We ran MS1 on RbAlP [C2/m] and found that its CBM effective mass is 0.49 m_e.
When CsGdSe2 [R-3m] is calculated with DFT (r2SCAN), the CBM effective mass is 0.45 m_e.
We ran DFT (PBEsol) on CsRbCu2SSe [Cm] ((2+2) SL) and found that its CBM effective mass is 0.35 m_e.
We ran rMS-RPBEl on CsBiTe2 [R3m] and found that its CBM effective mass is 0.16 m_e.
We ran DFT (r2SCAN) on CaMgPN3 [Cm] ((1+1) SL) and found that its CBM effective mass is 0.40 m_e.
We ran DFT (r2SCAN) on InBiV2O8 [I-4] (1 + 1 superlattice) and found that its CBM effective mass is 1.38 m_e.
When NaCuMnTeSe [P3m1] ((1+1) SL) is calculated with DFT (r2SCAN), the CBM effective mass is 0.14 m_e.
We ran DFT (PBEsol) on Pb3S2I2 [C2/m] and found that its CBM effective mass is 0.30 m_e.
We ran DFT (PBEsol) on Cu2InAlS2Se2 [P1] and found that its CBM effective mass is 0.10 m_e.
We ran TASK on Pb2H2O2ClBr [P3m1] (remark: doubtful) and found that its CBM effective mass is 0.60 m_e.
We ran LMBJ on GeSi3 [I-42d] (remark: doubtful) and found that its CBM effective mass is 0.29 m_e.
We ran DFT (r2SCAN) on Na4SiGeO6 [Cm] ((2+2) SL) and found that its CBM effective mass is 0.48 m_e.